{"compound": "Mo at the Rh(111)/TiN(111) coincidence interface with N-terminated TiN", "system": "most stable site, one solute atom per 1.00 nm², matched at 16:13 surface cells, rotated by 13.9°, TiN strained by -0.4% and -0.4%", "method": "r²SCAN", "remark": "an idealized interface, with no sites tried inside the TiN", "shortest Mo–N interatomic distance involving the solute [Å]": 2.07, "shortest Mo–Rh interatomic distance involving the solute [Å]": 2.61, "Bader charge on the Mo solute atom [e]": 1.39, "local magnetic moment of the Mo solute from Hirshfeld analysis [μ_B]": 0.00, "Voronoi volume VV of solute Mo [Å³]": 12.2}